formula & symmetry & case & method & remark & result & experiment \\
\hline
tetragonal Y4AgZn & No. 123 & - & DFT-HSE06 & without LO-TO splitting & highest optical phonon frequency at Γ 142 cm^-1 & - \\
tetragonal RePt8 & No. 139 & - & DFT-r2SCAN & - & mean atomic volume 15.2 A^3/atom & - \\
trigonal Ti3NbGa2N2 & No. 156 & - & DFT-r2SCAN & - & mean atomic volume 13.2 A^3/atom & - \\
monoclinic Na2AcYS4 & No. 10 & - & DFT-HSE06 & without LO-TO splitting & highest optical phonon frequency at Γ 275 cm^-1 & - \\
orthorhombic Mg3NbN3 & No. 63 & - & DFT-r2SCAN & - & isotropic shear modulus μ (Hill approximation) 52.80 GPa; modulus of elasticity (Hill average) 136.3 GPa; maximum phonon frequency at Γ (simulation cell) 831.7 cm^-1; Poisson's ratio νH in the Hill approximation 0.290; longitudinal sound speed in the polycrystalline material 6.897 km/s; aggregate shear-wave velocity VS 3.748 km/s & - \\
rhombohedral Cd2Zn5S7 & No. 160 & - & DFT-r2SCAN & - & unit-cell edge length a 3.891 Å; c lattice constant 67.69 Å; crystallographic density Dx 4.356 g/cm³; mean distance to the closest neighbouring atom 2.357 Å & - \\
rhombohedral Ge6SiC & No. 160 & uniaxial [0001] strain of +0.5% & DFT-r2SCAN & - & unit-cell edge length a 3.818 Å; c lattice constant 37.59 Å; crystallographic density Dx 4.995 g/cm³; mean distance to the closest neighbouring atom 2.248 Å; shortest Si–neighbor distance in the first coordination shell 1.892 Å; maximum distance from Si to its first-shell neighbors 1.892 Å & - \\
orthorhombic CsCuSe & No. 63 & uniaxial [100] strain of +2.4% & r2SCAN+D4 & without LO-TO splitting & highest optical phonon frequency at Γ 336 cm^-1 & - \\
monoclinic CsPdBr3 & No. 12 & (100)-plane biaxial strain: +1.5% & DFT-PBEsol & - & mean atomic volume 36.3 A^3/atom & - \\
cubic TiAgCu4 & No. 216 & +4.5% [001]/[110] shear strain & DFT-PBEsol & without LO-TO splitting & highest optical phonon frequency at Γ 371 cm^-1 & - \\
Ta3Ga & Pm-3n & - & DFT-r2SCAN & - & E_form -0.12 eV per atom & - \\
orthorhombic WPt2 & No. 63 & - & HISS & - & calculated VBM–CBM gap 0.00 eV & - \\
orthorhombic C2S (Ca2SiO4) & No. 70 & - & PBE0+SOC & - & calculated minimum direct band gap 6.949 eV; isotropic shear modulus μ (Hill approximation) 49.17 GPa; modulus of elasticity (Hill average) 127.7 GPa; Poisson's ratio νH in the Hill approximation 0.298; longitudinal sound speed in the polycrystalline material 7.417 km/s; aggregate shear-wave velocity VS 3.978 km/s & Ca2SiO4 (phase not stated): Young's modulus = 140 GPa \\
tetragonal PdNiSn & No. 129 & - & DFT-HSE06 & without LO-TO splitting & highest optical phonon frequency at Γ 242 cm^-1 & - \\
Ni3Ge & P63/mmc & -1.2% uniaxial strain along [1-100] & DFT-r2SCAN & - & average DOS within approximately ±0.2 eV of the Fermi level 0.678 states/eV per atom; strain energy per atom 1.282 meV/atom; uniaxial tensile stress (negative in compression) -3.013 GPa & - \\
cubic ordered InAs0.25P0.75 & No. 221 & uniaxial [110] strain of +1% & LDA (VWN) & - & calculated VBM–CBM gap 0.00 eV & - \\
hexagonal Ba2AgCuSb2 & No. 187 & - & DFT-HSE06 & - & C13 21.57 GPa; C33 60.23 GPa; C44 26.85 GPa; Poisson's ratio νH in the Hill approximation 0.221; longitudinal sound speed in the polycrystalline material 3.655 km/s; aggregate shear-wave velocity VS 2.188 km/s & - \\
W & Pm-3n & - & PET-OMAD-S (machine-learned potential) & without LO-TO splitting & highest optical phonon frequency at Γ 238 cm^-1 & - \\
monoclinic La4O2Te3S & No. 8 & - & DFT-PBEsol & - & longitudinal sound speed in the polycrystalline material 3.851 km/s; aggregate shear-wave velocity VS 1.843 km/s; Debye temperature derived from elastic moduli 208.5 K & - \\
monoclinic ordered Hf0.5Zr0.5O2 & No. 7 & (001)-plane biaxial strain: +1% & DFT-PBEsol & - & strain energy per atom 2.934 meV/atom; mean biaxial stress (tension positive) 4.223 GPa & - \\
tetragonal Hf4N3 & No. 139 & - & OFR2 & doubtful: it includes the strain energy of another functional's geometry & E_form -1.71 eV per atom & - \\
monoclinic P2S & No. 11 & - & vdW-DF3-opt2 & - & mean atomic volume 19.5 A^3/atom & - \\
hexagonal BaSr5Zr6O18 & No. 187 & - & rigid-ion Morse (force field) & - & maximum phonon frequency at Γ (simulation cell) 993.5 cm^-1 & - \\
Cu2ZnSiO4 & C2/m & - & r2SCAN+D3(BJ) & - & mean atomic volume 10.2 A^3/atom & - \\